When F diffusion along the Σ7 (321)[-111] symmetric tilt grain boundary in bcc Mo is calculated with r²SCAN (remark: this method missed its lab check), the E$_{seg}$ relative to the most stable bulk Mo site (negative = bound) is -2.69 eV.